When the gas-phase reaction RuO4 + SiCl(OSiH3)3 → RuO3(OSi(OSiH3)3)Cl (second reactant: a molecular model of a chloride; surface modeled: silica) is calculated with ωB97M-V//ωB97X-D3(BJ) (remark: not checked against measurements), the activation enthalpy at 298 K relative to the separated reactants on the singlet surface is 126.8 kJ mol⁻¹.
We ran PBE0-D3(BJ) on the gas-phase reaction HfEtCl3 → HfHCl3 + C2H4 (remark: not checked against measurements; the saddle lies below the separated products) and found that its ΔH‡_298K for a single step is 131.9 kJ mol⁻¹ and its activation entropy ΔS‡ at T = 298 K and p = 1 bar for a single step is -19 J/(mol K).
We ran PW6B95-D3(BJ)//ωB97X-D3(BJ) on the gas-phase oxidative addition Rh(acac)(cod) + HCl → RhH(acac)(cod)Cl (acac: acetylacetonate, cod: 1,5-cyclooctadiene) (remark: the same calculation in ωB97M-V missed its lab check on activation energies) and found that its activation enthalpy at 298 K relative to the separated reactants on the singlet surface is 59.3 kJ mol⁻¹.
We ran r2SCAN+rVV10//PBE0-D3(BJ) on the gas-phase reaction Ti(CH3)2Cp2 → Ti(CH2)Cp2 + CH4 (remark: the same calculation in ωB97M-V missed its lab check on main-group barriers) and found that its activation enthalpy ΔH‡ at 298 K, one step is 119.7 kJ mol⁻¹.
When the gas-phase reaction Al(CH3CH(CH2)CH3)2F → AlH(CH3CH(CH2)CH3)F + CH3C(CH2)CH3 is calculated with r2SCAN+rVV10//PBE0-D3(BJ) (remark: the same calculation in ωB97M-V missed its lab check on main-group barriers; the saddle lies below the separated products), the activation enthalpy ΔH‡ at 298 K, one step is 94.7 kJ mol⁻¹.
We ran ωB97M-V//PBE0-D3(BJ) on the gas-phase reaction Si(vinyl)4 → SiH(vinyl)3 + C2H2 (remark: not checked against measurements) and found that its ΔH‡_298K for a single step is 371.3 kJ mol⁻¹, its ΔG^‡ for one step at 298 K, 1 bar is 371 kJ mol⁻¹, its ΔG^‡ for one step at 500 K, 1 bar is 370 kJ mol⁻¹ and its ΔG^‡ for one step at 700 K, 1 bar is 369 kJ mol⁻¹.
We ran r2SCAN-D4//ωB97X-D3(BJ) on the gas-phase protolysis NbI5 + HCOOH → Nb(HCOO)I4 + HI (remark: the same calculation in ωB97M-V missed its lab check on activation energies) and found that its activation enthalpy at 298 K relative to the separated reactants on the singlet surface is -3.7 kJ mol⁻¹.
When the gas-phase reaction BH2Ph → BH + C6H6 is calculated with ωB97M-V//PBE0-D3(BJ) (remark: not checked against measurements), the ΔH‡_298K for a single step is 415.2 kJ mol⁻¹, the ΔG^‡ for one step at 298 K, 1 bar is 410 kJ mol⁻¹, the ΔG^‡ for one step at 500 K, 1 bar is 407 kJ mol⁻¹ and the ΔG^‡ for one step at 700 K, 1 bar is 404 kJ mol⁻¹.
We ran r2SCAN-D4//PBE0-D3(BJ) on the gas-phase reaction HN(CH3)2 → CH3NCH2 + H2 (remark: the same calculation in ωB97M-V missed its lab check on main-group barriers) and found that its activation enthalpy ΔH‡ at 298 K, one step is 399.7 kJ mol⁻¹.
We ran ωB97M-V//ωB97X-D3(BJ) on the gas-phase addition of H2 to MoO2I2 to form MoH(O)(OH)I2 (remark: not checked against measurements) and found that its activation enthalpy at 298 K relative to the separated reactants on the singlet surface is 171.9 kJ mol⁻¹.
When the gas-phase reaction V(NHtBu)4 → V(NH2)(NHtBu)3 + Me2C=CH2 is calculated with PBE0-D3(BJ) (remark: not checked against measurements), the ΔH‡_298K for a single step is 274.4 kJ mol⁻¹ and the activation entropy ΔS‡ at T = 298 K and p = 1 bar for a single step is -1 J/(mol K).
We ran PBE0-D3(BJ) on the gas-phase reaction S(NEtMe)2 → SH(NEtMe) + MeN=CHMe (remark: not checked against measurements) and found that its ΔH‡_298K for a single step is 365.9 kJ mol⁻¹ and its activation entropy ΔS‡ at T = 298 K and p = 1 bar for a single step is 4 J/(mol K).
When the gas-phase oxidative addition Pt(CH3)2 + CH3CH2I → Pt(C2H5)(CH3)2I is calculated with ωB97M-V//ωB97X-D3(BJ) (remark: this method missed its lab check on activation energies; backside and radical paths weren't searched), the activation enthalpy at 298 K relative to the separated reactants on the singlet surface is -15.4 kJ mol⁻¹.
We ran r2SCAN-D4//PBE0-D3(BJ) on the gas-phase reaction AlEt3 → AlHEt2 + C2H4 (remark: the same calculation in ωB97M-V missed its lab check; the saddle lies below the separated products) and found that its ΔH‡_298K for a single step is 105.6 kJ mol⁻¹.
When the gas-phase reaction SbH2(SH) → SbH + H2S is calculated with CCSD(T)//PBE0-D3(BJ) (remark: not checked against measurements; the products need a change of spin), the ΔH‡_298K for a single step is 168.6 kJ mol⁻¹.
We ran PBE0-D3(BJ) on the gas-phase reaction SiH3(NiPr2) + H2O → SiH3(OH) + HNiPr2 (remark: not checked against measurements; the barrier from the reactants' complex may be much higher) and found that its H_TS − ΣH(separated reactants) at 298 K, one step is 61.9 kJ mol⁻¹ and its single-step activation entropy from isolated reactants at T = 298 K, p = 1 bar is -171 J/(mol K).
We ran PBE0-D3(BJ) on the gas-phase reaction GaCl2(OiPr) → GaCl2(OH) + propene (remark: not checked against measurements) and found that its ΔH‡_298K for a single step is 233.1 kJ mol⁻¹ and its activation entropy ΔS‡ at T = 298 K and p = 1 bar for a single step is 7 J/(mol K).
We ran PBE0-D3(BJ)//ωB97X-D3(BJ) on the exchange reaction MoF6(g) + SiCl4(g) → MoClF5(g) + SiCl3F(g) (remark: not checked against measurements) and found that its activation enthalpy at 298 K relative to the separated reactants on the singlet surface is 119.9 kJ mol⁻¹.
When the gas-phase reaction Ge2H6 → GeH(GeH3) + H2 is calculated with r2SCAN-D4//PBE0-D3(BJ) (remark: the same calculation in ωB97M-V missed its lab check), the ΔH‡_298K for a single step is 175.2 kJ mol⁻¹.
When the gas-phase reaction Ge(OEt)4 + NH3 → Ge(NH2)(OEt)3 + EtOH is calculated with ωB97M-V//PBE0-D3(BJ) (remark: not checked against measurements; the barrier from the reactants' complex may be much higher), the H_TS − ΣH(separated reactants) at 298 K, one step is 72.5 kJ mol⁻¹, the apparent Gibbs free energy barrier of the single step at 298 K and 1 bar, relative to infinitely separated reactants is 120 kJ mol⁻¹, the apparent Gibbs free energy barrier of the single step at 500 K and 1 bar, relative to infinitely separated reactants is 153 kJ mol⁻¹ and the apparent Gibbs free energy barrier of the single step at 700 K and 1 bar, relative to infinitely separated reactants is 185 kJ mol⁻¹.
When the gas-phase reaction MoOCl4 + SiF(OSiH3)3 → MoOCl3F + SiCl(OSiH3)3 (second reactant: a molecular model of a fluoride; surface modeled: silica) is calculated with r2SCAN-D4//ωB97X-D3(BJ) (remark: not checked against measurements), the activation enthalpy at 298 K relative to the separated reactants on the singlet surface is 81.1 kJ mol⁻¹.
When the gas-phase reaction AlH2(EtCp) → AlH + cyclo[C(CH2CH3)CHCH2CHCH] is calculated with ωB97M-V//PBE0-D3(BJ) (remark: this method missed its lab check on main-group barriers; a bond opens before this saddle, over an unknown barrier), the activation enthalpy ΔH‡ at 298 K, one step is 207.5 kJ mol⁻¹.
When the gas-phase reaction Hf(N(CH3)2)3Cp + Si(OH)(NH2)3 → Hf(OSi(NH2)3)(N(CH3)2)3 + CpH (second reactant: a molecular model of a silanol on nitride; surface modeled: silicon nitride) is calculated with r2SCAN-D4//ωB97X-D3(BJ) (remark: not checked against measurements; another of the model's groups binds in the highest saddle, which may lie too low), the activation enthalpy at 298 K relative to the separated reactants on the singlet surface is 3.5 kJ mol⁻¹.
We ran ωB97M(2)//PBE0-D3(BJ) on the gas-phase reaction ZrCl3(OiPr) → ZrHCl3 + Me2CO (remark: not checked against measurements; the saddle lies below the separated products; a structure keeps a stray imaginary mode) and found that its ΔH‡_298K for a single step is 191.9 kJ mol⁻¹.
We ran PBE0-D3(BJ) on the gas-phase reaction ZnMe(NHEt) → ZnHMe + HN=CHMe (remark: not checked against measurements) and found that its ΔH‡_298K for a single step is 163.0 kJ mol⁻¹ and its activation entropy ΔS‡ at T = 298 K and p = 1 bar for a single step is -7 J/(mol K).
When the homogeneous gas-phase protolytic reaction between BBr3 and HCl producing BBr2Cl and HBr is calculated with PBE0-D3(BJ)//ωB97X-D3(BJ) (remark: the same calculation in ωB97M-V missed its lab check on activation energies), the activation enthalpy at 298 K relative to the separated reactants on the singlet surface is 65.6 kJ mol⁻¹.
When the gas-phase reaction TiCp2Et2 → TiCp2HEt + C2H4 is calculated with CCSD(T)//PBE0-D3(BJ) (remark: not checked against measurements), the ΔH‡_298K for a single step is 125.6 kJ mol⁻¹.
When the gas-phase reaction SiCl3(NEt2) → SiHCl3 + EtN=CHMe is calculated with CCSD(T)//PBE0-D3(BJ) (remark: not checked against measurements), the ΔH‡_298K for a single step is 292.8 kJ mol⁻¹.
When the homogeneous gas-phase protolytic reaction between Al(CH3)2Cl and HI producing Al(CH3)ClI and CH4 is calculated with PW6B95-D3(BJ)//ωB97X-D3(BJ) (remark: the same calculation in ωB97M-V missed its lab check on activation energies), the activation enthalpy at 298 K relative to the separated reactants on the singlet surface is 8.0 kJ mol⁻¹.
When the gas-phase reaction Zr(OMe)4 + HF → ZrF(OMe)3 + MeOH is calculated with CCSD(T)//PBE0-D3(BJ) (remark: not checked against measurements; the reactants first form a complex; the barrier from the reactants' complex may be much higher), the H_TS − ΣH(separated reactants) at 298 K, one step is -39.7 kJ mol⁻¹.
When the gas-phase reaction Ge2H6 + NH3 → GeH3(NH2) + GeH4 is calculated with PBE0-D3(BJ) (remark: not checked against measurements; the barrier from the reactants' complex may be much higher), the H_TS − ΣH(separated reactants) at 298 K, one step is 168.9 kJ mol⁻¹ and the single-step activation entropy from isolated reactants at T = 298 K, p = 1 bar is -124 J/(mol K).
We ran r2SCAN-D4//PBE0-D3(BJ) on the gas-phase reaction AuMe3(PMe3) + NH3 → AuMe2(NH2)(PMe3) + CH4 (remark: not checked against measurements; the barrier from the reactants' complex may be much higher) and found that its H_TS − ΣH(separated reactants) at 298 K, one step is 163.0 kJ mol⁻¹.